Simulation summary

With DFT (PBEsol), we obtain for Ru self-diffusion along the (21-31) twin boundary in hcp Ru (remark: the same calculation in r2SCAN missed its lab check) a Ru vacancy migration energy along [-12-1-3] of 1.10 eV, a migration barrier of the Ru vacancy (in the plane, perpendicular to [-12-1-3]) of 1.10 eV, an energy barrier for migration of ruthenium self-interstitials parallel to [-12-1-3] of 0.61 eV and a migration barrier of the Ru self-interstitial (in the plane, perpendicular to [-12-1-3]) of 0.61 eV.